Simulation summary

Within PBEsol, Hf5ScAu8 (Amm2) (remark: doubtful: the average over energy may be far from the value at the Fermi level itself, and can even change the other way) is found to have an electronic DOS in a window of about ±0.4 eV centered on the Fermi energy of 0.624 states/eV per atom.